LDA run on Ti2IrRh5 (I4/mmm) (remark: doubtful: it includes the strain energy of another functional's geometry) finished: energy of mixing from TiIr3 and TiRh3 in the Pm-3m structure = -2.225 meV/atom